DFT results

| compound | space group | theory | remark | result |
|---|---|---|---|---|
| GdI | R$\bar{3}$m, rhombohedral | r²SCAN+rVV10 | - | interband part of Im ε(ω) at a photon energy of 3 eV 4.6; interband part of Im ε(ω) at a photon energy of 5 eV 5.0 |
| CuBiSrS$_{3}$ | Cmcm, orthorhombic | DFT (r2SCAN) | elastically unstable | mass density 5.56 g cm⁻³ |
| CoY$_{6}$Te$_{5}$ | C2/m, monoclinic | hybrid DFT (HSE06) | - | magnitude of the largest Co magnetic moment within atomic spheres 1.50 μ_B; magnitude of the largest Y magnetic moment within atomic spheres 0.12 μ_B |
| Fe$_{2}$ErSi$_{2}$ | I4/mmm, tetragonal | DFT (r2SCAN) | - | shear modulus G 71.9 GPa; Young modulus 183 GPa; Poisson's ratio (μ) 0.27; mass density 7.28 g cm⁻³; hydrostatic bulk modulus 134 GPa; universal anisotropic index 0.62 |